PBEsol on HSE06 geometries gives Pt on a lattice site adjacent to N on a lattice site (PtSi–NSi) in diamond cubic silicon (charge 0, spin 1/2, about C1 symmetry, nucleus: Pt with 3 Si at 2.33 to 2.37 Å and 1 N at 2.48 Å, part of the defect and with the most spin) (remark: this charge is never the stable one) a N↑ − N↓ in the atom's Voronoi cell of 0.188 electrons.